First-principles data

Measurements on Al4O8Si (2:1 mullite, Pbam) find a refractive index of 1.66 (approximate average index).
Q: What does N12 give for Al₄O₈Si [C2/m, #12]?
A: The average high-frequency dielectric constant is 2.954 and the long-wavelength index of refraction (isotropic average) is 1.719.

Q: What does PBEsol give for GaAlBNAs2 [Cm]?
A: The ρ is 4.776 g cm⁻³, the mean NN distance is 1.976 Å, the unit-cell parameter a is 18.22 Å, the b lattice parameter is 3.474 Å, the cell length c is 6.285 Å and the β (conventional cell) is 108.4 deg.

Task: estimate the PBEsol result for CMg₂OSc₆ [Fm3̄m, #225].
Answer: lowest optical-branch frequency at the BZ center (negative for an imaginary mode) 70.47 1/cm

Task: estimate the LDA result for MoN2 [P63/mmc] (+2.4% uniaxial strain along [1-100], other dimensions held).
Answer: calculated minimum vertical band gap 1.262 eV